DFT results

optB86b-vdW on r2SCAN geometries predicts that a Cd-on-Ti substitution in Ti$_{3}$SiC$_{2}$ (titanium silicon carbide) [P6$_{3}$/mmc] (lowest-energy inequivalent site) (remark: not checked against measurements) has a solution energy of Cd relative to bulk Cd and bulk Ti of 4.59 eV.
PBEsol on r2SCAN geometries gives interstitial Pd in amorphous Pd$_{80}$Si$_{20}$ (starting positions at the largest voids, after relaxation, mean over sites) (remark: not checked against measurements; a learned potential made the glass) an E$_{sol}$ (ref. bulk Pd) of 0.37 eV.
RPBE on r2SCAN geometries predicts that interstitial Zn in amorphous TiSi (starting positions at the largest voids, after relaxation, mean over sites) (remark: not checked against measurements; a learned potential made the glass) has an E$_{sol}$ (ref. bulk Zn) of 0.61 eV.
DFT (r2SCAN) gives a Si-on-N substitution in V$_{2}$N (divanadium nitride) [P$\bar{3}$1m] (lowest-energy inequivalent site) (remark: not checked against measurements) a solution energy of Si relative to bulk Si and N$_{2}$ of 5.55 eV.
DFT (r2SCAN) gives a P interstitial defect in TiN (titanium nitride) [Fm$\bar{3}$m] (lowest-energy site, P kicks out N and occupies its site, P coordinated by 6 Ti and 2 N, host N displaced off-lattice, P referenced to PH$_{3}$ with H$_{2}$ as by-product) (remark: not checked against measurements; the small cell strains the interstitial, raising its energy) an energy of solution ΔE$_{sol}$ (ZPE not included) of 8.41 eV and an E$_{sol}$ (with ZPE) of 8.26 eV.
HSE06 on r2SCAN geometries predicts that interstitial Ni in amorphous TiSi$_{2}$O$_{6}$ (total charge +1, E$_{F}$ halfway between the band edges, sample mean over cells with the metal at each cell's lowest-energy site) (remark: not checked against measurements; a learned potential made the glass; the glass settled further in some cells) has an insertion energy relative to an isolated Ni atom of -3.65 eV.
r2SCAN+rVV10 on rescaled r2SCAN geometries predicts that one C atom captured by the Ti monovacancy in Ti$_{2}$AlN [P6$_{3}$/mmc] (3 Al and 3 Ti around C, counting the energy to form the vacancy, diamond as the C source, removed Ti placed in a pure Ti reservoir) (remark: not checked against measurements; a site further from the vacancy may bind it more) has an energy of solution ΔE$_{sol}$ (ZPE not included) of 4.82 eV.
HSE06 on r2SCAN geometries gives interstitial Sn in amorphous Si$_{4}$O$_{5}$N$_{2}$ (total charge +2, E$_{F}$ halfway between the band edges, sample mean over cells with the metal at each cell's lowest-energy site) (remark: not checked against measurements; a learned potential made the glass) an insertion energy relative to an isolated Sn atom of -0.94 eV.
PBEsol on r2SCAN geometries gives interstitial Co in amorphous Y$_{2}$O$_{3}$ (q = 0, ensemble mean over amorphous models, lowest-energy site in each) (remark: not checked against measurements; a learned potential made the glass; an electronic state is unsure; the glass settled further in some cells) an E$_{sol}$ (ref. bulk Co) of 1.97 eV and an insertion energy relative to an isolated Co atom of -3.85 eV.
PBEsol on r2SCAN geometries gives Ir on Si's site in Ti5Si3 [P63/mcm] (remark: not checked against measurements) a solution energy of Ir relative to bulk Ir and bulk Si of 1.02 eV.
optB86b-vdW on r2SCAN geometries gives a Mn-on-Al substitution in ScAl [Pm$\bar{3}$m] (remark: not checked against measurements) a solution energy of Mn relative to bulk Mn and bulk Al of 0.72 eV.
DFT (r2SCAN) gives a substitutional Mg impurity in Hf (hafnium) [P6$_{3}$/mmc] (remark: not checked against measurements) a solution energy of Mg relative to bulk Mg of 0.29 eV.
PBEsol on r2SCAN geometries predicts that Ag on Si's site in TiSi2 [Cmcm] (the lowest of the inequivalent sites) (remark: not checked against measurements) has a solution energy of Ag relative to bulk Ag and bulk Si of 0.90 eV.
optB86b-vdW on r2SCAN geometries gives a Ca-on-Ru substitution in Ru$_{2}$Al$_{3}$ [I4/mmm] (remark: not checked against measurements) a solution energy of Ca relative to bulk Ca and bulk Ru of 3.23 eV.
r2SCAN+rVV10 on rescaled r2SCAN geometries gives interstitial O in CoSi2 [Fm-3m] (most stable site, O taken from O2 gas) (remark: not checked against measurements) an energy of solution ΔE$_{sol}$ (ZPE not included) of -1.13 eV and a ZPE-corrected solution energy (ZPE from r2SCAN) of -1.11 eV.
r2SCAN+rVV10 on r2SCAN geometries gives interstitial Sn in amorphous HfO$_{2}$ (total charge +4, E$_{F}$ halfway between the band edges, sample mean over cells with the metal at each cell's lowest-energy site) (remark: not checked against measurements; a learned potential made the glass) an E$_{sol}$ (ref. bulk Sn) of 1.73 eV and an insertion energy relative to an isolated Sn atom of -1.66 eV.